Simulation summary

| Crystal | Space group | Method | Result |
|---|---|---|---|
| sodium palladium arsenide (Na₇Pd₄As) | P3m1 | GGA-PBEsol | total magnetic moment per atom 0.0 μB/atom |
| BaGe2 | P-3m1 | r²SCAN | heat of formation -0.6 eV/atom |
| Ag3PbSI3 | R3m | r²SCAN | cell volume per atom 32 Å^3/atom |
| cesium manganese phosphide (CsMn₂P₂) | I4/mmm | r²SCAN | total magnetic moment per atom 0.0 μB/atom |